At the r²SCAN level, Cs1 O20 Rb3 Ti6 Y4 (P1, No. 1) shows a V/N of 13.5 Å3/atom.

According to r²SCAN, NdSm2Ta3O12 (P2/c) has a V/N of 13.0 Å3/atom.

According to r²SCAN, LuV31C31H (I4mm, No. 107) has a V/N of 9.0 Å3/atom.

At the r²SCAN level, Fe2Pt3Al intermetallic (Pmmm, No. 47) shows a V/N of 14.0 Å3/atom.

At the r²SCAN level, Hf3ZrSi2 (hafnium zirconium silicide) (Cmmm, No. 65) shows a V/N of 18.7 Å3/atom.

At the r2SCAN+rVV10 level, Pb3Se2S (Pnma) shows a V/N of 28.0 Å3/atom.

At the r2SCANh level, LaGaTe2 (lanthanum gallium telluride) (P21/m, No. 11) shows a V/N of 29.9 Å3/atom.

At the r²SCAN level, LaAl4 intermetallic (Imma, No. 74) shows a V/N of 20.9 Å3/atom.

At the r²SCAN level, As1 Ni2 P1 (P21/c, No. 14) shows a V/N of 13.4 Å3/atom.

According to r2SCAN+rVV10, TlDy4In3Se8 (thallium dysprosium indium selenide) (R-3m, No. 166) has a V/N of 28.0 Å3/atom.

According to r²SCAN, NbIr3PdAl intermetallic (C2/m, No. 12) has a V/N of 14.7 Å3/atom.

At the r2SCAN+rVV10 level, K2TaNbTe4 (potassium tantalum niobium telluride) (P-6m2, No. 187) shows a V/N of 27.7 Å3/atom.